{"formula": "Sb4SeS5", "case": "sheet", "xc": "MACE-MPA-0 (machine-learned potential)", "remark": "doubtful: the cell and its end members may not have kept one structure", "energy of mixing from Sb2S3 and Sb2Se3 as such sheets [meV/atom]": 1.454}
{"formula": "Sb4Se3S3", "case": "two-dimensional structure", "xc": "DFT-PBEsol", "remark": "doubtful: the cell and its end members may not have kept one structure", "energy of mixing from Sb2S3 and Sb2Se3 as such sheets [meV/atom]": 6.666}